{"formula": "Rb₂MgS₂", "sg": "Ibam", "xc": "r2SCAN+rVV10", "atomic volume [Å^3/atom]": 29.6}
{"formula": "Ni₅ZnTe₂", "sg": "I4/mmm", "xc": "r²SCAN", "remark": "the magnetic order is undecided", "net magnetization [Bohr magnetons per atom]": 0.00}
{"formula": "PtAg₂", "sg": "C2/m", "case": "(201) facet", "xc": "r2SCAN+rVV10", "workfunction [eV]": 4.44}
{"formula": "As₂O₅", "sg": "Pnma", "xc": "r²SCAN", "net magnetization [Bohr magnetons per atom]": 0.00}
{"formula": "BaAu₂O₄", "sg": "I4₁/a", "xc": "r²SCAN", "formation enthalpy [eV/atom]": -1.22}
{"formula": "Ga₁₆BiAs₁₅", "sg": "P3m1", "xc": "r2SCANh", "density [g/cm³]": 5.50, "signed distance to the hull of all other phases (positive above) [meV per atom]": 29}
{"formula": "Mg₂Ni₉O₁₃", "sg": "Cm", "xc": "r²SCAN", "remark": "the magnetic order is undecided", "maximum local moment m_max [μB]": 1.63, "μ_0M_s [T]": 0.00, "abs(P(E_F)) [%]": 56, "FM stabilisation energy against the most favourable competing order [meV per magnetic atom]": -42}
{"formula": "Zn₄Ti₃Ge₃O₁₆", "sg": "P1̄", "xc": "r²SCAN", "theoretical E_g^dir [eV]": 2.85}
{"formula": "K₈FeSb₇S₁₆", "sg": "C2", "xc": "r2SCAN+rVV10", "atomic volume [Å^3/atom]": 28.3}
{"formula": "ZnScInSnO6", "sg": "R3", "xc": "r²SCAN", "formation enthalpy [eV/atom]": -2.26}
{"formula": "CdZnPBr", "sg": "I212121", "xc": "r²SCAN", "density [g/cm³]": 4.53, "signed distance to the hull of all other phases (positive above) [meV per atom]": 32, "atomisation energy per atom [eV/atom]": 2.34}
{"formula": "spinel CdAl2S4", "sg": "Fd-3m", "xc": "HSE", "theoretical bandgap [eV]": 3.54, "observed": "CdAl2S4 (tetragonal, I-4): band gap = 4.2 eV (approximate)"}
{"formula": "Sn₂GeO₆", "sg": "P321", "xc": "HSE", "theoretical E_g^dir [eV]": 3.46, "theoretical SOC-corrected band gap [eV]": 3.46, "density [g/cm³]": 6.86, "signed distance to the hull of all other phases (positive above) [meV per atom]": 13}
{"formula": "RbYTe₄", "sg": "P4/nbm", "xc": "r2SCAN+rVV10", "atomic volume [Å^3/atom]": 35.2}
{"formula": "α-InCl", "case": "(201) facet", "xc": "r2SCAN+rVV10", "surface formation energy [J m-2]": 0.25}
{"formula": "CaLaScHfO6", "sg": "Pc", "case": "(100) surface", "xc": "r²SCAN", "surface formation energy [J m-2]": 1.37}